{"compound": "gas-phase ion-pair formation e⁻ + SiMe2(CF3) → SiMe2⁺ + CF3⁻ + e⁻", "method": "B2GP-PLYP-D3(BJ)//ωB97X-D3(BJ)", "remark": "not checked against measurements", "0 K thermochemical limit for the reaction [eV]": 8.68}